DFT results

InGaAlN3 (#156) by HSE06 => calculated widest DOS gap near the Fermi level E_F 1.594 eV, calculated E_LUMO − E_HOMO 1.594 eV
Ba2Mn3As2O2 (I-4m2), Ge substituting for As, 1 in 8 by PBE (remark: doubtful: it includes the strain energy of another functional's geometry) => substitutional energy 0.88 eV
Si5C3Sn2 (#8) by LDA => formation enthalpy 0.26 eV atom⁻¹
HfSn5C6 (P31m) by PBE => formation enthalpy 0.59 eV atom⁻¹
Ge3Hf2SiN8 (#5) by LAK (remark: doubtful) => CBM effective mass 0.71 m_0
ferroelectric LiTaO3, neutral Li on the Ta site, 40-atom cell, from the pure elements by PET-OMat-S+D3(BJ) (machine-learned potential) => E_f 12.47 eV
CoNiSi2 (Pmm2), (110) surface, 8.7 Å film by PET-OMat-S (machine-learned potential) => surface energy σ 1.16 J/m2
FeS, two-dimensional structure by r2SCAN => workfunction 4.95 eV
NbTi3Si3Ge (Pm), neutral H interstitial, 32-atom cell by PBEsol => electronic density of states near the Fermi level (within about 0.4 eV) 0.551 states/eV per atom
IrCu (P-6m2), (11-20) surface, 8.0 Å film by PBEsol => mean nearest-neighbour distance 2.523 Å, vertical distance between the film's topmost and bottommost nuclei 6.422 Å, minimum distance between any two atoms 2.510 Å
Cd2ZnS3 (#119), (100) surface plane, 8.1 Å film by Stillinger-Weber (force field) => surface energy σ 0.99 J/m2
tetragonal LaVO4 (I41/amd), (110) surface, 10.5 Å film by r2SCAN => conduction band minimum below the vacuum level 4.17 eV
hexagonal WSi2, (11-20) surface plane, 3.1 Å film by optB88-vdW => workfunction 4.74 eV [observed: WSi2 (I4/mmm): work function 4.7 eV (approximate mid-value of reported values)]
HfZrO4 (Pc), (010) surface, 10.1 Å film by SevenNet-l3i5+D3(BJ) (machine-learned potential) => surface energy σ 2.02 J/m2
MgZn3S3Se (#8), (010) surface plane, 9.7 Å film by PBEsol => mean nearest-neighbour distance 2.317 Å, vertical distance between the film's topmost and bottommost nuclei 8.374 Å, minimum distance between any two atoms 2.229 Å
HgLi3 (#225) by PBE+D3 => electronic density of states near the Fermi level (within about 0.4 eV) 0.426 states/eV per atom